{"formula": "zincblende aluminum phosphide", "sg": "F-43m, no. 216", "xc": "DFT-HSE06", "theoretical VBM–CBM gap [eV]": 2.3, "measured": "band gap = 2.43 eV"}
{"formula": "WSeTe", "case": "chlorine on the tellurium site in a sheet, site fraction 1/12", "xc": "DFT-PBE", "remark": "doubtful", "E_vac − EF [eV]": 3.3}